Computed values

AuBi2 in I4/mmm by r2SCAN+rVV10 → Drude plasma frequency for E ∥ a 7.97 eV, plasma frequency ωp along b 7.97 eV, plasma frequency along the c axis 6.65 eV, largest principal plasma frequency 7.97 eV
monoclinic SrC4H4O6·H2O in #4 by r2SCAN+rVV10 → theoretical density 2.39 g/cm3, ΔE vs. competing phases 120 meV atom⁻¹, cohesive energy of the solid 4.93 eV atom⁻¹
Y6NiSi2S14 in P3 by hybrid DFT (HSE06) → calculated smallest direct gap 3.05 eV
orthorhombic Ca2Si(100) slab by DFT (r2SCAN) → surface energy 0.75 J m-2
defect chalcopyrite CdAl2Te4 in #82 by hybrid DFT (HSE06) → calculated electronic band gap 2.58 eV
trigonal CoAs2O6(10-12) slab in #162 by DFT (r2SCAN) → ionisation energy 6.33 eV
Ca3In2O6 in Pbam by hybrid DFT (HSE06) → calculated smallest direct gap 3.96 eV
trigonal Dy2CF2(0001) slab in #164 by r2SCAN+rVV10 (remark: 4f levels left out) → ionisation energy 4.06 eV
trigonal Sc2In4O9 in #165, temperature: 300 by DFT (r2SCAN) → c-axis lattice thermal conductivity at 300 K from the Boltzmann transport equation with r2SCAN 10.20 W m-1 K-1, r2SCAN gain in phonon thermal conductivity at 300 K with all elements monoisotopic 0.68 %
monoclinic Cu2VO3(AsO4) in #9, temperature: 300 by Boltzmann equation in the hybrid HSE06 (remark: without scattering by spins) → average κL at 300 K (HSE06, BTE) 1.89 W m-1 K-1, phonon thermal conductivity κph in the direction where it is lowest, from the Boltzmann equation with HSE06 at 300 K 1.17 W m-1 K-1, ratio of maximum to minimum directional lattice thermal conductivity at 300 K from the Boltzmann transport equation with HSE06 2.15
hexagonal AlGe in #194 by DFT (r2SCAN) → √⟨v_F²⟩ 10.62 10⁵ m/s, Drude plasma frequency for E ∥ a 4.11 eV, plasma frequency ωp along b 4.11 eV, plasma frequency along the c axis 10.44 eV
monoclinic GeSiS3 in #14 by r2SCAN+rVV10 → mean atomic volume 23.2 Å^3/atom
rhombohedral KHf4Se8 in #166 by DFT (r2SCAN) → modulus of rigidity (G) 15 GPa, modulus of elasticity in tension 37 GPa
orthorhombic Ho2HgPb3 in #65 by DFT (r2SCAN) → spectral bandwidth of optical hyperbolicity 0.00 eV, CIE 1976 a,b chroma 3, lightness in CIE L*a*b* colour space 83, a* (+ red, − green) 1, CIE b* 3, lowest plasma energy Ep over electric-field directions 4.80 eV
A15 Nb3Sn by DFT (r2SCAN) → current spin polarisation (positive for majority spin) -28 %, minimum plasma frequency over all directions 3.55 eV, largest principal plasma frequency 3.55 eV, ρ0λ 11.0 10⁻¹⁶ Ω m², resistivity times electron mean free path along the axis where the product is smallest 11.0 10⁻¹⁶ Ω m², worst-axis ρλ product 11.0 10⁻¹⁶ Ω m²
LaZn2PN4 in I-42m by rev-vdW-DF2 → mean atomic volume 12.0 Å^3/atom